compound, symmetry, theory, imaginary part of the interband dielectric function at 3 eV, imaginary part of the interband dielectric function at 5 eV
La2Pd4Ge3As, P4mm, r2SCAN, 8.7, 8.6
Pd2CuZn8, P-1, r2SCAN, 11, 5.9
Rh5AgIn4, P4/mmm, r2SCAN, 11, 8.5
Ac4IrBr5, Immm, r²SCAN+rVV10, 3.6, 4.3
Nb4PtC2, Cmcm, r2SCAN, 15, 13
Ca6Ag5In, Cmmm, r2SCAN, 5.4, 3.2
Ba2Rh5Si4, Fmmm, r2SCAN, 8.7, 6.3
YSc5Zn4, P4/mmm, r2SCAN, 10, 6.1